First-principles data

- O-vacancy defect near the interface of an amorphous SiO<sub>2</sub> film on amorphous InGaZnO<sub>4</sub> (model #2), 5.4 Å into the amorphous SiO2 from interface 1, total charge 0, reaction: Si-Si + a free H atom → Si• + H-Si, or a bridge of H: r2SCAN+rVV10 (remark: one path at one site in one model; the start was held apart, and is no minimum; not checked against measurements) energy of the initial state relative to the neutral site alone and a free H atom -0.05 eV